First-principles data

Q: What does DD-r2SCAN give for the complex formed by a Ge substitutional on Y and a Ge substitutional on Y (GeY–GeY) in C-type Y2O3 (global-minimum configuration found for each charge state) (remark: not checked against measurements)?
A: The transition level (0/−2) above E_v is 4.99 eV, the pressure coefficient of the (0/-2) transition level relative to the valence band maximum is 46 meV/GPa and the d[E_C − ε(0/-2)]/dP is -17 meV/GPa.

Q: What does r2SCAN meta-GGA give for a Hg substitutional on In (HgIn) in bixbyite In2O3 (In site with 6 O ligands, mean bond length 2.19 Å, net spin moment 1 μB when the charge is 0 and 0 μB when it is -1) (remark: this method missed its lab check)?
A: The acceptor level (0/−1) above E_v is 1.10 eV and the acceptor level (0/−1) below E_c is 0.57 eV.

Task: estimate the harmonic transition-state theory on optB88-vdW//rev-vdW-DF2 result for the elementary step CH3CH(CH3)OH(ads) → CH3C(CH3)OH(ads) + H(ads) on Mo(110) at a toluene precoverage of 1.1 nm⁻² (slab cell with a surface area of 1.75 nm²) (remark: the same calculation in rev-vdW-DF2 missed its lab check on clean surfaces' barriers; any barrier to entering the layer is left out; may be too fast, as any rise to the separated fragments isn't counted).
Answer: log10 of the reactive sticking probability at 300 °C, assuming no blocking by the layer -3.0

Q: What does BEEF-vdW on rev-vdW-DF2 geometries give for an ordered monolayer of the phosphonic acid C6H7O3P (R-PO(OH)2 → RPO3H* + H*, R = phenyl, H* on a surface anion) on bare tetragonal SrTiO3(001), TiO2-ended (remark: this kind of calculation missed its lab check; at one density or more, not every molecule is bonded to the surface; at one density or more, protons moved, so the layer isn't quite the equation's product)?
A: The grafting density giving the lowest per-molecule energy (of 2.2, 3.3 and 4.95) is 3.30 molecules/nm².

Q: What does r2SCAN ΔSCF on HSE06 geometries give for an Al atom (bonded to 4 O at 1.79 to 2.11 Å and 1 N at 1.84 Å; bonded to the added N; 3.6 Å into the amorphous Al2O3 from the interface) at an O vacancy with added N (charge -1; 5.4 Å into the amorphous Al2O3 from the interface) in a stack of amorphous Al2O3 on amorphous InGa3Zn2O8 (remark: atoms' shifts narrowly missed their lab check; one small model of the interface; includes a wider rearrangement of the stack; the frozen core made Al's shifts 12% off in test molecules)?
A: The Al 2p CLS vs. the same atom with the defect absent is -0.50 eV.

Task: estimate the LAK on r2SCAN geometries result for a Ga atom (with a share of the trapped electrons; neighbours O at 1.86, 1.90 and 1.98 Å; nearest metal Ga at 2.48 Å; 3.52 Å from the defect) at interstitial H (charge -1; as a hydroxyl; nearest metals Ga at 2.4 Å, Ga at 2.5 Å, In at 2.6 Å, Ga at 3.0 Å and Ga at 3.1 Å) in amorphous In-Ga-O with In:Ga = 1:5 (remark: such values missed their lab check; a learned potential made the glass; metals trap two of the electrons, and in HSE06 such forms are almost never as stable as charge +1).
Answer: NQCC C_Q for Ga-71 25.8 MHz and EFG asymmetry parameter η 0.80

Q: What does RPBE on r2SCAN geometries give for Pt diffusing by the vacancy mechanism in TiSi2 (space group Cmcm, #63) (substituting for Si, with an Si vacancy partner, cell setting a < c < b, rich conditions bounded by the elemental phases or by spontaneous vacancy formation, other compounds neglected) (remark: the same calculation in r2SCAN missed its lab check; diffusion in real samples may be far faster)?
A: The activation energy of diffusion with equilibrium vacancies, Ti-rich is 1.46 eV and the activation energy of diffusion with equilibrium vacancies, Si-rich is 2.15 eV.

Task: estimate the LC-ωPBE result for O vacancy near the amorphous Al2O3/amorphous SiO2 interface (0.9 Å into the amorphous SiO2 from interface 1, total charge 0, reaction: Si-Si + a free H atom → Si• + H-Si, or a bridge of H) (remark: one path at one site in one model; the reactants have a lower arrangement; not checked against measurements).
Answer: forward barrier height 0.11 eV and energy change of the reaction (products minus reactants) -0.22 eV